DFT results

* amorphous Ge44Se30As20Sb6: DFT (r2SCAN) (remark: a learned potential made the glass) static dielectric constant 20.0
* amorphous Si0.66Al0.34O0.82N0.67: DFT (r2SCAN) (remark: a learned potential made the glass) static dielectric constant 7.60
* amorphous HfO2-Nb2O5 (molar ratio 72.6:27.4): DFT (r2SCAN) (remark: a learned potential made the glass) static dielectric constant 21.4
* amorphous Si52K30B18 oxide: DFT (r2SCAN) (remark: a learned potential made the glass) static dielectric constant 5.93